DFT results

1. (101) surface of α-cristobalite SiO2 with a single-silanol density of 4.9 nm⁻², etch step (*O)2(*S)SiF + CH3F(g) → (*O)2SiF2 + *S(CH3) (CH3F breaking the Si-S back bond; S in place of one of the site's O neighbours), cell area 1.63 nm²: HSE06-D3(BJ)//r2SCAN+rVV10 with a ωB97M-V cluster correction (remark: r2SCAN+rVV10 missed its lab check on barriers) activation barrier (from the adsorbed state) 2.11 eV, transition-state energy (relative to the separated reactants) 1.72 eV